Calculations on monoclinic GaMg2SbN4 (space group #7) with DFT-r2SCAN yield a ρ_calc of 4.77 g/cm³, an energy above the convex hull of competing phases of -15 meV/atom and a cohesive energy of 4.07 eV atom⁻¹.

With DFT-r2SCAN, we obtain for Dy2IrGa3 (space group P63/mmc) a ρ_calc of 10.93 g/cm³, an energy above the convex hull of competing phases of 48 meV/atom and a N(E_F) of 0.24 per eV per atom.

Calculations on CaNi2Zn3 (space group P6/mmm) with DFT-r2SCAN yield a ρ_calc of 6.37 g/cm³, an energy above the convex hull of competing phases of -37 meV/atom, a cohesive energy of 2.94 eV atom⁻¹ and a N(E_F) of 0.50 per eV per atom.

Calculations on cubic Al2Pd (space group #225) with revTPSS yield a ρ_calc of 5.21 g/cm³ and a N(E_F) of 0.38 per eV per atom.

Calculations on orthorhombic Ga3Ni2Eu (space group #63) with DFT-r2SCAN yield a ρ_calc of 8.06 g/cm³, an energy above the convex hull of competing phases of -46 meV/atom, a cohesive energy of 3.89 eV atom⁻¹ and a N(E_F) of 0.59 per eV per atom.

With r2SCAN+rVV10, we obtain for BaSn3S4 (space group P21/m) a ρ_calc of 4.94 g/cm³, an energy above the convex hull of competing phases of 64 meV/atom and a cohesive energy of 4.06 eV atom⁻¹.

Calculations on monoclinic magnesium pyrovanadate (space group #12) with DFT-r2SCAN yield a ρ_calc of 3.29 g/cm³, an energy above the convex hull of competing phases of 14 meV/atom and a cohesive energy of 5.74 eV atom⁻¹. In experiments on Mg2V2O7 (triclinic, P-1), the density is 3.26 g/cm³ (calculated from unit cell, X-ray).

With DFT-PBEsol, we obtain for orthorhombic MnLaSi2 (space group #63) a ρ_calc of 5.78 g/cm³, an energy above the convex hull of competing phases of 32 meV/atom and a N(E_F) of 0.40 per eV per atom.